First-principles data

Calculations on NbS (P-6m2, #187) (face: (0 0 1)) with DFT-r2SCAN (remark: with most of the surface rearranged) yield an A({0001})/A_total from the Wulff construction of 14 %. With DFT-r2SCAN, we obtain for 4H-BaRuO3 an A({0001})/A_total from the Wulff construction of 5 %. Calculations on Zr6AuSn2 (P-62m) (face: (0 0 1)) with r2SCAN+rVV10 yield an A({0001})/A_total from the Wulff construction of 3 %. Calculations on KNa2LaPd6B2 (R-3m) with DFT-r2SCAN yield an A({0001})/A_total from the Wulff construction of 62 %. Calculations on hexagonal close-packed Zn with r2SCAN+rVV10 yield an A({0001})/A_total from the Wulff construction of 36 %. With DFT-r2SCAN, we obtain for Hf2Se (P63/mmc, #194) an A({0001})/A_total from the Wulff construction of 27 %. Calculations on CuTaW3S8 (P63/mmc, #194) (face: (0 0 1)) with DFT-r2SCAN yield an A({0001})/A_total from the Wulff construction of 64 %. Calculations on Tm6AgTe2 (P-62m, #189) (face: (0 0 1)) with DFT-r2SCAN yield an A({0001})/A_total from the Wulff construction of 4 %.